DFT results

trigonal As2 Mo1 Te2 [P3m1], interstitial hydrogen by r2SCAN+rVV10, against HSE06's band edges => donor transition level below the conduction band minimum 0.26 eV, acceptor ionisation energy (EA − EV) 0.71 eV, energy separation between the deepest defect level and the nearest band edge 0.26 eV, defect formation energy of interstitial hydrogen in the +1 charge state for EF at the top of the valence band 0.86 eV
tetragonal Ti2Pt2PbSn intermetallic [P-4m2], interstitial hydrogen by r2SCAN+rVV10, against HSE06's band edges => donor transition level below the conduction band minimum 0.46 eV, acceptor ionisation energy (EA − EV) 0.74 eV, energy separation between the deepest defect level and the nearest band edge 0.46 eV, defect formation energy of interstitial hydrogen in the +1 charge state for EF at the top of the valence band 0.97 eV
rhombohedral LaAlO3, interstitial potassium by r2SCAN, against HSE06's band edges => donor transition level below the conduction band minimum 0.78 eV, energy separation between the deepest defect level and the nearest band edge 0.78 eV
monoclinic As4 Cl1 Cs3 O12 Ta2 [P21/m], germanium replacing arsenic by r2SCAN, against HSE06's band edges => donor transition level below the conduction band minimum 2.15 eV, acceptor ionisation energy (EA − EV) 2.28 eV, energy separation between the deepest defect level and the nearest band edge 2.15 eV
zinc-blende GaAs, interstitial hydrogen by r2SCAN, against HSE06's band edges => donor transition level below the conduction band minimum 0.52 eV, energy separation between the deepest defect level and the nearest band edge 0.52 eV, acceptor ionisation energy (EA − EV) 0.83 eV, defect formation energy of interstitial hydrogen in the +1 charge state for EF at the top of the valence band 1.49 eV
tetragonal Hf1 O4 Si1 [I41/amd], interstitial hydrogen by r2SCAN, against HSE06's band edges => donor transition level below the conduction band minimum 2.64 eV, acceptor ionisation energy (EA − EV) 4.60 eV, energy separation between the deepest defect level and the nearest band edge 2.64 eV, ΔE_form(H_i, q = +1, EF = E_VBM) for a H2 gas reservoir -1.82 eV
tetragonal Al1 Be1 Cd1 Cu1 Te4 [I-4], interstitial hydrogen by r2SCAN+rVV10, against HSE06's band edges => donor transition level below the conduction band minimum 1.74 eV, acceptor ionisation energy (EA − EV) 0.77 eV, energy separation between the deepest defect level and the nearest band edge 0.77 eV, defect formation energy of interstitial hydrogen in the +1 charge state for EF at the top of the valence band 1.16 eV
chalcopyrite ZnSiN2, interstitial argon by r2SCAN, against HSE06's band edges => donor transition level below the conduction band minimum 2.43 eV, energy separation between the deepest defect level and the nearest band edge 2.16 eV
monoclinic Ga3AlN4 (gallium aluminum nitride) [Pm], interstitial copper by a hydrogen-like model (on r2SCAN's band mass) (remark: a hydrogen-like estimate) => donor transition level below the conduction band minimum 0.04 eV, energy separation between the deepest defect level and the nearest band edge 0.04 eV
Cu2ZnSnO4 [P2/c], interstitial H by r2SCAN, against HSE06's band edges => donor transition level below the conduction band minimum 0.61 eV, energy separation between the deepest defect level and the nearest band edge 0.61 eV, defect formation energy of interstitial hydrogen in the +1 charge state for EF at the top of the valence band 0.29 eV
trigonal La3Al2Se7 (lanthanum aluminum selenide) [P3], selenium vacancy by r2SCAN+rVV10, against HSE06's band edges => donor transition level below the conduction band minimum 1.31 eV, acceptor ionisation energy (EA − EV) 1.52 eV, energy separation between the deepest defect level and the nearest band edge 0.69 eV
tetragonal As2 B1 Ga1 [I-42d], interstitial hydrogen by r2SCAN, against HSE06's band edges => donor transition level below the conduction band minimum 0.89 eV, acceptor ionisation energy (EA − EV) 0.60 eV, energy separation between the deepest defect level and the nearest band edge 0.60 eV, defect formation energy of interstitial hydrogen in the +1 charge state for EF at the top of the valence band 1.67 eV
monoclinic Ca2RhNbO6 (calcium rhodium niobium oxide) [P21/c], nitrogen replacing oxygen by r2SCAN, against HSE06's band edges => donor transition level below the conduction band minimum 1.63 eV, acceptor ionisation energy (EA − EV) 1.19 eV, energy separation between the deepest defect level and the nearest band edge 1.19 eV
orthorhombic HgBe2Te3 (mercury beryllium telluride) [Cmc21], interstitial hydrogen by r2SCAN+rVV10, against HSE06's band edges => donor transition level below the conduction band minimum 1.45 eV, acceptor ionisation energy (EA − EV) 0.36 eV, energy separation between the deepest defect level and the nearest band edge 0.36 eV, defect formation energy of interstitial hydrogen in the +1 charge state for EF at the top of the valence band 1.39 eV
tetragonal Al2 Be1 Cu2 Hg3 Te8 [P-4], interstitial hydrogen by r2SCAN+rVV10, against HSE06's band edges => donor transition level below the conduction band minimum 0.85 eV, acceptor ionisation energy (EA − EV) 0.56 eV, energy separation between the deepest defect level and the nearest band edge 0.56 eV, defect formation energy of interstitial hydrogen in the +1 charge state for EF at the top of the valence band 1.25 eV
alpha-Bi2O3 [P21/c], interstitial Na by r2SCAN, against HSE06's band edges => donor transition level below the conduction band minimum 0.67 eV, energy separation between the deepest defect level and the nearest band edge 0.67 eV, acceptor ionisation energy (EA − EV) 2.70 eV
calcite-type AlBO3 [R-3c], interstitial Cl by r2SCAN+rVV10, against HSE06's band edges => donor transition level below the conduction band minimum 4.67 eV, acceptor ionisation energy (EA − EV) 3.28 eV, energy separation between the deepest defect level and the nearest band edge 3.28 eV